| compound | symmetry | case | theory | remark | result |
|---|---|---|---|---|---|
| short-circuited Mo(110)/Hf₀.₅Zr₀.₅O₂(001)/Mo(110) capacitor with a polar Pca2_1 film | - | 8 cation planes thick, ordered alloy, bcc Mo strained to fit the film, abrupt single-domain model, polarization counted from cubic fluorite, with 1/6 O removed for each outermost cation at its top interface, polarized away from the top interface | r2SCAN+rVV10 | not checked against measurements | out-of-plane electric field in the film (negative if it opposes the polarization) -0.7 MV/cm |
| Nb₄N₃ | I4/mmm | diffusion of interstitial iridium | RPBE on r2SCAN geometries | not checked against measurements | migration barrier (within the (001) plane) 3.03 eV; upper bound on the migration barrier (in all three dimensions) 3.82 eV; solution energy at the highest saddle (against bulk Ir) 7.49 eV |
| reaction MoHCp(CO)3* → MoCp(CO)3* + H* on Mo(110) precovered with 9.1 NH per nm² | - | cell cross-section 1.75 nm^2 | r2SCAN+rVV10//rev-vdW-DF2 | the same calculation in rev-vdW-DF2 missed its lab check on clean surfaces' barriers; an adsorbed state may be short-lived; it may split as it lands; the layer has a lower arrangement that the search missed; no saddle was found on the path | energy of the proposed path's top above the adsorbed reactant 0.22 eV |
| palladium silicide | P6̄2m | bound C–vacancy pair, with the vacancy on the Si site,, lowest-energy Si site, C with 6 Pd neighbours, incl. vacancy formation energy, μ(C) from diamond, μ(Si) from elemental Si | PBEsol on rescaled r2SCAN geometries | not checked against measurements | solution energy (without zero-point energy) 4.54 eV |
| bare Ge(100), with buckled dimers (p(2×2)) | - | reaction ZnEt* → Zn* + Et* (further dissociation; following ZnEt2 → ZnEt* + Et*; the grafted Zn is bonded to one Ge of the surface), 1.28 nm² cell | r2SCAN+rVV10 | - | length of the new C-Ge bond in the product 1.99 Å; length of the new Zn-Ge bond in the product 2.56 Å |
| slab of Si(100)-(2×1) with one NH₂ and one H bonded to every dimer, NH₂ lining one side of the row and H the other | - | etch step (*Si)2(*SiH)Si(NH2) + HF(g) + HF(g) → (*Si)2SiF(NH2) + *SiH2 + HF(g) (HF breaking the Si-Si dimer bond, with a second HF as the proton's relay), supercell cross-section 1.18 nm² | transition-state theory on r2SCAN+rVV10 | this method missed its lab check on barriers; a higher saddle may lie on the way; the relay never takes the proton | log10 of the rate constant of crossing the barrier in s⁻¹ (from the adsorbed state, 25 °C) -16.0; log10 of the rate constant of crossing the barrier in s⁻¹ (from the adsorbed state, 250 °C) -2.9; log10 of the rate constant of crossing the barrier in s⁻¹ (from the adsorbed state, 600 °C) 4.3 |
| Ge adatom on Ni(100) | - | - | RPBE | - | energy change on exchange with a surface atom 0.524 eV |
| cluster of 2 Au atoms on a MoTe₂ monolayer | - | lowest total energy among the structures sampled, no cluster-surface reaction | r2SCAN+rVV10 | this method missed its lab check | binding energy per atom against isolated adatoms (positive if bound) 0.66 eV; energy to detach one atom as an isolated adatom 1.31 eV; energy per atom relative to the bulk metal 1.77 eV; binding energy per atom against free atoms (positive if bound) 2.05 eV |
| bare rutile GeO2(110) | - | ordered monolayer of the amine C10H6F17N (R-NH2 → RNH2*, R = 1H,1H,2H,2H-perfluorodecyl), 2.24 molecules per nm², 2 per cell | r2SCAN+rVV10 on rev-vdW-DF2 geometries | this kind of calculation missed its lab check; sensitive to the slab's thickness; such changes were mostly too negative | change in work function on coating (the step in the vacuum level, with no band bending) -1.60 eV |
| 4H-silicon carbide | P6₃mc | pair made of a magnesium substitutional on silicon and an interstitial fluorine atom, 4H, Si(k) site, q = 0, S = 1/2, approx. Cs symmetry | HSE06 | - | net spin on all the C atoms 0.90 electrons; net spin on all the F atoms 0.02 electrons; net spin on all the Mg atoms 0.04 electrons; net spin on all the Si atoms 0.03 electrons |
| amorphous GaZnO_x (Ga/Zn = 1/5) | - | Ga atom (bonded to 4 O; 3.85 Å from the defect) at interstitial H (charge +1; as a hydroxyl; nearest metals Zn at 2.5 Å, Zn at 2.6 Å, Zn at 2.6 Å, Zn at 2.7 Å and Zn at 2.7 Å) | LAK on r2SCAN geometries | such values missed their lab check; a learned potential made the glass; includes a lasting rearrangement of the glass; the sign means little, as η is near 1 | quadrupole coupling C_Q of ⁷¹Ga 8.3 MHz |
| amorphous Ga-Zn oxide (Ga:Zn = 2:1) | - | O atom (bonded to 3 Ga; 2.80 Å from the defect) at interstitial H (charge -1; as a hydroxyl; nearest metals Ga at 2.2 Å, Ga at 2.2 Å, Zn at 2.4 Å, Ga at 2.9 Å and Ga at 3.1 Å) | r2SCAN | such values missed their lab check; a learned potential made the glass; metals trap two of the electrons | quadrupole coupling C_Q of ¹⁷O 4.60 MHz; field-gradient asymmetry η 0.21 |
| β-Si₃N₄(0001) with NH₂ and NH coverages of 6.0 and 6.0 nm⁻² | - | band of the antisymmetric N-H stretch of NH2 bonded to Hf (the lower in wavenumber of 2 such; one mode per cell) at the reacting site after the step N-HfCl2(NH2)* + NH3 → N-HfCl(NH2)2* + HCl (earlier: HfCl4 binds at N-H and loses Cl as HCl, then NH3 replaces the grafted group's Cl with NH2, releasing HCl), supercell cross-section 1.5 nm² | PBEsol | not checked against measurements; the product may have lower forms | infrared intensity (per cell, field normal to the surface) 0.0 km/mol |
| amorphous indium gallium zinc oxide with an atomic ratio of In:Ga:Zn = 5:1:6 | - | O atom (bonded to 3 In and 1 Zn; 3.05 Å from the defect) at an O vacancy holding one H (charge -1; as H on metal; the missing O was bonded to 3 In and 1 Zn; nearest metals Zn at 1.7 Å, In at 1.9 Å, In at 2.7 Å, Zn at 3.1 Å and In at 3.2 Å) | LAK on r2SCAN geometries | such values missed their lab check; a learned potential made the glass; metals trap two of the electrons, and in HSE06 such forms are almost never as stable as charge +1; the sign means little, as η is near 1 | quadrupole coupling C_Q of ¹⁷O -1.30 MHz |
| extra carbon atom in an interstitial position near the Al₂O₃/SiC(0001) boundary (4H polytype) | - | 4.0 Å from interface 2 on the amorphous Al₂O₃ side, C face (0001̄) of 4H-SiC, q = +2: 1 Al + 2 O bonds, q = -4: 5 Al bonds | TASK | one site in one model; includes a wider rearrangement of the stack; not converged with the cell's size; the same calculation in HSE06 missed its lab check | transition level above valence band of 4H-SiC (+2/0) 0.12 eV |
| α-alumina | - | interstitial platinum atom, at the global minimum of its migration energy profile | PBEsol | depends on the cell's size; a rival form or path lies close; not checked against measurements | lowest principal value of the elastic dipole (positive if it expands the crystal) (charge 0) 28.2 eV; middle principal value of the elastic dipole (positive if it expands the crystal) (charge 0) 34.0 eV; highest principal value of the elastic dipole (positive if it expands the crystal) (charge 0) 43.8 eV |
| H-containing amorphous SiOCN (11 at.% H, simulated as Si₄₀O₄₀N₁₈C₁₀H₁₄) | - | reaction Si-C + HBr → Si-Br + H-C of one molecule with one Si-C bond, at one 1.98 Å bond picked for a low transition state and for a low product, with the attacked Si bonded to 2 O, 1 N and 1 C, and the leaving C to 2 H and 2 Si at angles of 97°, 109° and 140° to the bond, at the transition state | r2SCAN+rVV10 | the glass is a bond-switching model | Bader charge of the attacked Si 3.07 e; Bader charge of the leaving C -1.25 e; Bader charge of the molecule's Br -0.60 e; Bader charge of the transferred H 0.30 e |
| HfO2 | Pca21 | La on Hf's site next to Ta on Hf's site, in its lowest form at each charge | DD-r2SCAN | the supercell may bias an open shell's anisotropy; not checked against measurements | slope of the formation energy with tensile biaxial strain in the (001) plane (charge -1, Fermi level at the valence band top) -263 meV/%; slope of the formation energy with tensile strain under uniaxial stress along [100] (charge -1, Fermi level at the valence band top) -64 meV/% |
| dissociation of aqueous [Mn(SO₄)(H₂O)₅] into H⁺ and [Mn(SO₄)(OH)(H₂O)₄]⁻ | - | ligand, in any protonation state: sulfate | ωB97M-V/SMD//B3LYP-D4 with 12 explicit outer waters | this method missed its lab check; the method's mean absolute error on like measurements is 1.6 log units | pKa at 25 °C 11.5; standard Gibbs energy of reaction at 25 °C 65.7 kJ/mol |
| InAs | F-43m | under a constant hydrostatic pressure of 8 GPa, in tension along [100], other stresses relaxed, stress and strain counted from the hydrostatic state | r2SCAN | past the first instability in r2SCAN | volume change (at 20% tensile strain) 4.4 %; volume change (at 22.5% tensile strain) 5.0 %; volume change (at 25% tensile strain) 5.3 %; volume change (at 27.5% tensile strain) 5.5 %; volume change (at 30% tensile strain) 5.4 %; volume change (at 31.2% tensile strain) 5.0 % |
| amorphous InZnO_x (In/Zn = 5/1) | - | O atom (bonded to 3 In at 2.05 to 2.20 Å), sample 5, generated by quenching, no defect introduced | LAK on r2SCAN geometries | such values missed their lab check; a learned potential made the glass | quadrupole coupling C_Q of ¹⁷O 4.33 MHz |
| Fe_Ti–V_O pair at a (100)-oriented 180° domain wall of tetragonal BaTiO₃ | - | epitaxially strained to SrTiO₃ along a and b, q = +1, defect sites (0.5, 0.5, 0.5) and (0.5, 0, 0.5) in the nonpolar reference cell, 1 complex per 65 Å² of DW, DW constrained to migrate as a flat plane | r2SCAN+rVV10 | not checked against measurements; sensitive to the k-mesh; uncorrected for its images' field, which can attract the wall | barrier for the wall to step through the defect (easier direction) 0.176 eV; barrier for the wall to step through the defect (harder direction) 0.176 eV; highest overall climb for the wall to pass the defect (easier direction) 0.304 eV; highest overall climb for the wall to pass the defect (harder direction) 0.304 eV |
| SiH₃CH₃* → CH₃* + SiH₃* on Si-terminated CoSi₂(111) with 6.3 CH₂CHCH₂ nm⁻² preadsorbed | - | cell cross-section 1.12 nm^2 | harmonic transition-state theory on RPBE//rev-vdW-DF2 | the surface itself rearranges; the barrier may be too high, as the path starts above the reactants' lowest state; a structure isn't fully relaxed; the layer rearranges into a higher form than its reference, and a lower one may exist; the search may have missed a lower arrangement of the layer; the barrier may be too low, as DFT didn't follow the whole path; the reactant is unbound in this method, so this means little | log10 of the forward rate constant in s⁻¹ (200 °C) -31.4; log10 of the forward rate constant in s⁻¹ (300 °C) -23.9; log10 of the forward rate constant in s⁻¹ (400 °C) -18.7 |
| amorphous InZnO_x (In/Zn = 1/1) | - | O atom (bonded to 1 In and 3 Zn at 1.97 to 2.23 Å), sample 5, generated by quenching, no defect introduced | r2SCAN with semicore states | such values missed their lab check; a learned potential made the glass | quadrupole coupling C_Q of ¹⁷O -1.77 MHz |